DFT results

At the HSE12 level, a nanosheet of SnMgSi2O6 shows a calculated smallest direct gap of 5.056 eV.
According to r2SCAN, WMoN2 [P-6m2] (superlattice period 3 + 3) has a volume of 10 Å³ per atom.